Calculated properties

At the RPBE level, GB diffusion of Hf in the Σ5 (210)[001] symmetric tilt GB of fcc Rh (remark: the same calculation in r2SCAN missed its lab check) shows a segregation energy from the energetically most favorable site in bulk rhodium (negative if exothermic) of -0.46 eV. According to RPBE, H diffusion along the coincidence interface of Rh(111) with bcc Ta(110) (surface cell ratio 6:5, misorientation 19.5°, Ta strain ε1 = -0.4%, ε2 = -2.4%) (remark: the same calculation in r2SCAN missed its lab check; an idealized interface; metastable, as the host can rebuild around the defect; the defect probably lies lower away from the interface) has a segregation energy from the energetically most favorable site in bulk rhodium (negative if exothermic) of -0.11 eV.